DFT results

Task: estimate the r2SCAN+rVV10 result for BeSr2SbAs (space group I4_122, no. 98).
Answer: atomic volume 27.2 Å3/atom

Q: What does DFT-r2SCAN give for Pd2RuCo3(103) surface (space group P4/mmm, no. 123)?
A: The ΔE_ads of undissociated H2O at the r²SCAN level is -0.61 eV.